With PBEsol on r2SCAN+rVV10 geometries, we obtain for a shorted capacitor of polar (Pca21) Hf0.5Zr0.5O2 (001) between W(110) electrodes (8 cation planes thick, ordered alloy, bcc W strained to fit the film, abrupt single-domain model, polarization counted from cubic fluorite, with Nb in place of the metal of the electrode's first plane at its top interface, polarized away from the top interface) (remark: not checked against measurements) a top-interface electron barrier change from the unmodified interface of -0.35 eV.